Compound, Space group, Case, Theory, Remark, Specific surface energy [J m-2], experiment
SrAg2Zn, R-3m, "(11-20) surface, 9.1 Å film", PET-OMat-S (machine-learned potential), -, 0.63, -
LiTl, #221, "(110) face, slab thickness = 12.1 Å", mBEEF, doubtful: it includes the strain energy of another functional's geometry, 0.47, -
PdAgZnIn, F-43m, "(110) surface, 9.0 Å film", r²SCAN, -, 0.83, -
Cs₂NaCrF₆, #225, "(110) face, slab thickness = 6.1 Å", PET-OMat-S (machine-learned potential), -, 0.32, -
Al2O3, C2/c, "(110) surface, 9.3 Å film", r²SCAN, -, 1.43, Al2O3 (phase not stated): mean surface energy 0.905 J/m² (polycrystal)
CsCrTe₂, #166, "(112̄0) face, slab thickness = 8.3 Å", HSEsol, doubtful: it includes the strain energy of another functional's geometry, 0.37, -
Pt₄Cu, #166, "(101̄1) face, slab thickness = 7.1 Å", PET-OMat-S (machine-learned potential), -, 1.86, -
ScNbSi, #129, "(100) face, slab thickness = 7.7 Å", r²SCAN+rVV10, doubtful: it includes the strain energy of another functional's geometry, 2.21, -
orthorhombic BeSiN2, Pna21, "(100) surface, 5.0 Å film", r²SCAN, -, 2.16, -
Ba₂CdTeO₆, #225, "(110) face, slab thickness = 8.8 Å", r²SCAN, -, 1.13, -
Mg₅VO₆, #12, "(010) face, slab thickness = 13.4 Å", MACE-MPA-0 (machine-learned potential), -, 1.47, -
HfMn4As2, P42/mnm, "(100) surface, 10.4 Å film", rev-vdW-DF2, doubtful: it includes the strain energy of another functional's geometry, 1.82, -
V₆Mo₂Mn, #12, "(001) face, slab thickness = 12.6 Å", GGA-PBEsol, -, 3.33, -
Ta₄NiP, #124, "(101) face, slab thickness = 3.8 Å", GGA-PBEsol, -, 2.62, -
AuAlS₂, #84, "(101) face, slab thickness = 12.5 Å", MACE-MPA-0 (machine-learned potential), -, 0.32, -
Ba₆Mg₂In, #69, "(100) face, slab thickness = 12.1 Å", vdW-DF, doubtful: it includes the strain energy of another functional's geometry, 0.52, -
La2IrPd, P4/mmm, "(110) surface, 7.6 Å film", HSE06, doubtful: it includes the strain energy of another functional's geometry, 0.87, -
full-Heusler ZrNi₂In, -, "(110) face, slab thickness = 6.6 Å", GGA-PBEsol, -, 1.71, -
YTaAl, #129, "(100) face, slab thickness = 6.1 Å", GGA-PBEsol, -, 1.80, -
TiNbVSn, #216, "(110) face, slab thickness = 4.5 Å", r²SCAN, doubtful, 1.81, -
Ir₈Co, #139, "(100) face, slab thickness = 12.1 Å", HSE06, doubtful: it includes the strain energy of another functional's geometry, 2.42, -
VInF3, C2/m, "(110) surface, 11.1 Å film", r²SCAN, -, 0.37, -
Ta₄W₃Mo₄, #12, "(110) face, slab thickness = 13.3 Å", r²SCAN+SOC, doubtful: it includes the strain energy of another functional's geometry, 3.22, -
Au₂In₃, #194, "(0001) face, slab thickness = 6.6 Å", GGA-PBEsol, -, 0.65, -
InGaAs2, Pmc21, "(010) surface, 7.2 Å film", GGA-PBEsol, -, 0.52, -
YbPd2Si, Pnma, "(010) surface, 10.3 Å film", PET-OMat-S (machine-learned potential), -, 1.62, -
Ta5Mo, C2/m, "(100) surface, 19.6 Å film", r²SCAN, -, 2.74, -
Mg₅Pt₃, #140, "(101) face, slab thickness = 11.7 Å", HSE06, doubtful: it includes the strain energy of another functional's geometry, 1.07, -
HfTiNbPd, #99, "(110) face, slab thickness = 11.5 Å", HSE06, doubtful: it includes the strain energy of another functional's geometry, 2.06, -
RuSbAs, #14, "(110) face, slab thickness = 12.4 Å", r²SCAN, -, 1.50, -
Pb₅Se₄Te, #71, "(100) face, slab thickness = 8.7 Å", LDA, doubtful: it includes the strain energy of another functional's geometry, 0.43, -
CoNi₃Al₃, #44, "(100) face, slab thickness = 4.0 Å", r²SCAN+rVV10, doubtful: it includes the strain energy of another functional's geometry, 2.32, -